| compound | space group | functional | energy of mixing from Ag2GaBS4 and Ag2GaBSe4 in the I-4 structure [meV/atom] |
|---|---|---|---|
| Ag<sub>2</sub>GaBSeS<sub>3</sub> | P1, No. 1 | r2SCAN+D3(BJ) | 0.360 |